Computed values

1. ZrHf2O [Cmmm, #65]: DFT (r2SCAN) net magnetic moment 0.00 μB per atom
2. CdCu2GeTeS3 [Cm, #8]: hybrid DFT (HSE06) calculated least direct gap 1.20 eV
3. Au3Y3Sb4 [I-43d, #220]: r2SCAN+rVV10 shear modulus 45 GPa, Young's modulus 117 GPa
4. chalcopyrite zinc silicon nitride: DFT (r2SCAN) bulk modulus 217 GPa